Compound & Space group & System & Theory & Volume per atom [Å³ per atom] \\
\hline
Ga₂AlN₃ & Immm & -2% uniaxial deformation along [100] & PBEsol & 8.9 \\